{"formula": "Al1 Ru1", "sg": "Pm-3m", "case": "Ar_i, most stable site, Ar next to 4 Al and 4 Ru", "xc": "r2SCAN meta-GGA", "smallest ħω of the three localized Ar modes in a rigid host lattice [meV]": 32, "energy quantum of the second-highest of the three localised argon vibrations with the host held fixed [meV]": 32, "vibrational quantum hν of Ar in a rigid host (stiffest of three modes) [meV]": 42}